Zr₂₄GeO₄₇ (space group P1) by r2SCAN => bulk modulus 190 GPa
Ta3AlC (space group Cmcm), (011) surface by r2SCAN => work function 4.18 eV
6H-Ba₃CeIr₂O₉ by HSE06 => calculated least direct gap 1.53 eV
Sr4Ru3O10 (space group Cmce) by r2SCAN => formation energy -2.18 eV per atom
WMoO₆ (space group P-1), (001) surface by r2SCAN => ionization energy 8.02 eV
wurtzite BeTe by r2SCAN's bands and phonons, by Fröhlich's formula => Fröhlich coupling α of the more strongly coupled carrier, with r2SCAN's phonons 0.2
Cd₃As₂O₆ (space group C2/m) by r2SCANh => calculated band gap 3.18 eV
Cd(SH)Br (space group P63mc) by r2SCAN+rVV10 => magnetic moment 0.00 μB per atom
La₈Pb₅Sb (space group I-4) by r2SCAN+rVV10 => volume 34.0 Å³ per atom
YSc7V7O28(NO4) (space group Fmm2) by HSE06 => volume 11.6 Å³ per atom
Co8OsO4(SO4)7 (space group Pm) by r2SCAN+U => volume 11.4 Å³ per atom
AlZr₃Si₂Se₃ (space group P2₁/m) by r2SCAN => volume 19.0 Å³ per atom